Calculated properties

| Compound | Symmetry | Functional | Result |
|---|---|---|---|
| AsCa$_{2}$HgP | No. 36 | r²SCAN | effective mass of holes in the a direction 0.18 m_e; m*$_{h}$,b 0.94 m_e; m$_{h}$* along c 1.4 m_e |
| Cs3PtO2 | Pnnm | r2SCAN+rVV10 | effective mass of holes in the a direction 4.7 m_e; m$_{h}$* along c 5.9 m_e; m*$_{h}$,b 13 m_e |
| CdCe$_{2}$N$_{2}$Se$_{2}$ | No. 137 | r²SCAN | basal-plane hole effective mass 0.70 m_e; m$_{h}$* along c 1.4 m_e |
| ordered Cs$_{0.5}$Na$_{0.5}$SH | No. 87 | r²SCAN | basal-plane hole effective mass 2.0 m_e; m$_{h}$* along c 12 m_e |
| Ag$_{3}$O$_{4}$P | No. 161 | r²SCAN | basal-plane hole effective mass 2.2 m_e; m$_{h}$* along c 1.7 m_e |
| Ba3Sb2(PO4)4 | C2/c | r²SCAN | hole band mass in a direction inclined at 14° to [001] 2.4 m_e; hole effective mass at 14° from the normal to the bc plane 4.1 m_e; m*$_{h}$,b 10 m_e |
| Ca$_{4}$FeMg$_{3}$O$_{24}$Si$_{8}$ | No. 1 | r2SCAN+U | effective mass of holes in the a direction 48 m_e |
| AgTe | No. 62 | r2SCAN+rVV10 | effective mass of holes in the a direction 0.87 m_e; m*$_{h}$,b 0.95 m_e; m$_{h}$* along c 2.4 m_e |
| NaNS2O4F2 | P21/c | r²SCAN | m$_{h}$* along c 3.6 m_e; m*$_{h}$,b 15 m_e |
| F$_{2}$OV | No. 9 | r2SCAN+U | effective mass of holes in the a direction 4.3 m_e; m*$_{h}$,b 12 m_e |
| Ca2FeTeO6 | P-1 | r2SCAN+U | hole effective mass at 21° from the normal to the ac plane 21 m_e; hole effective mass at 27° from the normal to the bc plane 28 m_e; hole effective mass along a direction 22° from [101] 40 m_e |
| BiF$_{5}$Mn | No. 15 | r2SCAN+U | m*$_{h}$,b 3.4 m_e; hole band mass in a direction inclined at 2° to [001] 11 m_e |
| SrMgCo2F8 | P2/m | r2SCAN+U | hole effective mass m$_{h}$* at 6° from the (001) normal 21 m_e |
| Nb$_{2}$O$_{14}$S$_{3}$ | No. 33 | r²SCAN | effective mass of holes in the a direction 18 m_e; m$_{h}$* along c 47 m_e |
| KLi3O2 | P21/c | r²SCAN | m*$_{h}$,b 3.2 m_e; hole band mass in a direction inclined at 4° to [001] 4.6 m_e; hole effective mass at 4° from the normal to the bc plane 25 m_e |
| In$_{3}$Se$_{6}$Y | No. 11 | r2SCAN+rVV10 | m*$_{h}$,b 0.72 m_e; hole effective mass m$_{h}$* at 8° from the (001) normal 0.97 m_e; hole band mass in a direction inclined at 8° to [100] 4.4 m_e |